Formula & Symmetry & System & Theory & Total magnetic moment per atom [Bohr magnetons per atom] \\
\hline
SrFe2As2 & I4/mmm & (101) surface, 3.8 Å film & DFT-r2SCAN & 1.05 \\